We ran r²SCAN+U on Ba2YFeO6 (barium yttrium iron oxide) (space group Fm-3m, cubic) and found that its 5p orbital population per Ba atom (occupied states) is 5.9, its occupied Ba 5p band center relative to the valence band maximum is -10.50 eV, its 4d orbital population per Y atom (occupied states) is 1.4, its occupied Y 4d band center relative to the valence band maximum is -2.65 eV, its 3d orbital population per Fe atom (occupied states) is 5.6 and its occupied Fe 3d band center relative to the valence band maximum is -5.48 eV.

When Rb3Ce2YSe6 (space group C2/m) is calculated with r²SCAN+rVV10, the 4p orbital population per Rb atom (occupied states) is 6.0, the occupied Rb 4p band center relative to the valence band maximum is -11.69 eV, the 5d orbital population per Ce atom (occupied states) is 1.7, the 4f orbital population per Ce atom (occupied states) is 1.2, the occupied Ce 4f band center relative to the valence band maximum is -0.21 eV and the 4d orbital population per Y atom (occupied states) is 1.7.

We ran r2SCAN meta-GGA on MnPdPtO6 (manganese palladium platinum oxide) (space group P-31c, trigonal) and found that its 3d orbital population per Mn atom (occupied states) is 4.9, its occupied Mn 3d band center relative to the valence band maximum is -3.72 eV, its 4d orbital population per Pd atom (occupied states) is 7.9, its occupied Pd 4d band center relative to the valence band maximum is -4.35 eV, its 5d orbital population per Pt atom (occupied states) is 7.5 and its occupied Pt 5d band center relative to the valence band maximum is -4.25 eV.

We ran r2SCAN meta-GGA on Sc6CP2 (space group P21/c) and found that its 3d orbital population per Sc atom (occupied states) is 1.9, its barycentre of the filled part of the Sc 3d band referenced to the Fermi energy is -1.92 eV, its 2p orbital population per C atom (occupied states) is 3.5, its barycentre of the filled part of the C 2p band referenced to the Fermi energy is -2.69 eV, its 3p orbital population per P atom (occupied states) is 4.1 and its barycentre of the filled part of the P 3p band referenced to the Fermi energy is -3.79 eV.

When La6RuIr2Pd (space group R3) is calculated with r2SCAN meta-GGA, the 5d orbital population per Ir atom (occupied states) is 8.0, the barycentre of the filled part of the Ir 5d band referenced to the Fermi energy is -2.62 eV, the 4d orbital population per Pd atom (occupied states) is 9.2 and the barycentre of the filled part of the Pd 4d band referenced to the Fermi energy is -3.48 eV.

We ran r2SCAN meta-GGA on CeIrSi3 (cerium iridium silicide) (space group I4mm, tetragonal) and found that its 5d orbital population per Ce atom (occupied states) is 2.3, its barycentre of the filled part of the Ce 5d band referenced to the Fermi energy is -3.54 eV, its 4f orbital population per Ce atom (occupied states) is 1.2, its barycentre of the filled part of the Ce 4f band referenced to the Fermi energy is -0.56 eV, its 5d orbital population per Ir atom (occupied states) is 8.1 and its barycentre of the filled part of the Ir 5d band referenced to the Fermi energy is -3.93 eV.

We ran r2SCAN meta-GGA on the Ca-Au-In-Al compound Ca2Au3InAl4 (space group P-4m2, tetragonal) and found that its 5d orbital population per Au atom (occupied states) is 9.6, its barycentre of the filled part of the Au 5d band referenced to the Fermi energy is -5.50 eV, its 5s orbital population per In atom (occupied states) is 1.1, its barycentre of the filled part of the In 5s band referenced to the Fermi energy is -6.38 eV, its 5p orbital population per In atom (occupied states) is 2.5 and its barycentre of the filled part of the In 5p band referenced to the Fermi energy is -3.46 eV.

We ran r2SCAN meta-GGA on the Sr-Mg-Pt-Ga compound SrMgPt2Ga2 (space group P-3m1, trigonal) and found that its 5d orbital population per Pt atom (occupied states) is 9.2, its barycentre of the filled part of the Pt 5d band referenced to the Fermi energy is -3.41 eV, its 4s orbital population per Ga atom (occupied states) is 1.4, its barycentre of the filled part of the Ga 4s band referenced to the Fermi energy is -6.62 eV, its 4p orbital population per Ga atom (occupied states) is 2.6 and its barycentre of the filled part of the Ga 4p band referenced to the Fermi energy is -3.12 eV.

When the Mg-Ag compound Mg2Ag (space group P-62m, hexagonal) is calculated with r2SCAN meta-GGA, the 4d orbital population per Ag atom (occupied states) is 9.9 and the barycentre of the filled part of the Ag 4d band referenced to the Fermi energy is -5.31 eV.

We ran r2SCAN meta-GGA on AgTeO4 (space group P-1) and found that its 2p orbital population per O atom (occupied states) is 5.0 and its occupied O 2p band center relative to the valence band maximum is -3.22 eV.

When Y7AsP5 (space group Cmcm) is calculated with r2SCAN meta-GGA, the 4d orbital population per Y atom (occupied states) is 2.0, the 4s orbital population per As atom (occupied states) is 1.6, the barycentre of the filled part of the As 4s band referenced to the Fermi energy is -11.22 eV, the 4p orbital population per As atom (occupied states) is 4.0, the barycentre of the filled part of the As 4p band referenced to the Fermi energy is -3.16 eV and the 3p orbital population per P atom (occupied states) is 4.0.

When the La-Pd-Au compound LaPd2Au10 (space group Fmmm, orthorhombic) is calculated with r2SCAN meta-GGA, the 5d orbital population per Au atom (occupied states) is 9.7 and the barycentre of the filled part of the Au 5d band referenced to the Fermi energy is -4.23 eV.

We ran r2SCAN meta-GGA on LaPd2SnAs (lanthanum palladium tin arsenide) (space group P4/nmm, tetragonal) and found that its 4p orbital population per As atom (occupied states) is 3.5 and its barycentre of the filled part of the As 4p band referenced to the Fermi energy is -3.64 eV.

When C32H30N4O4 (space group P-1, triclinic) is calculated with r²SCAN+rVV10, the 2p orbital population per N atom (occupied states) is 3.6 and the occupied N 2p band center relative to the valence band maximum is -3.63 eV.

When Hf2Pd2AlSb (space group I-42d) is calculated with r2SCAN meta-GGA, the 5s orbital population per Sb atom (occupied states) is 1.5, the occupied Sb 5s band center relative to the valence band maximum is -10.15 eV, the 5p orbital population per Sb atom (occupied states) is 3.7 and the occupied Sb 5p band center relative to the valence band maximum is -3.53 eV.

When BaRhSb (barium rhodium antimonide) (space group P213, cubic) is calculated with r²SCAN+rVV10, the 5p orbital population per Sb atom (occupied states) is 3.8 and the barycentre of the filled part of the Sb 5p band referenced to the Fermi energy is -2.97 eV.